Computed values

(311)-oriented cubic Laves phase ScNi2 surface, spin-paired calculation by r²SCAN => γ_surf 2.06 J/m²
AgZn2O(BO3) in P21/c by r²SCAN => heat of formation -1.62 eV per atom
Cu6Si in R-3m by r²SCAN => density 8.38 g/cm^3, formation energy with respect to competing phases 45 meV per atom, cohesive energy 4.02 eV per atom, D(EF) 0.27 per eV per atom
Sc5Si4 in Cmce, (001) surface by r²SCAN => E_vac − EF 3.05 eV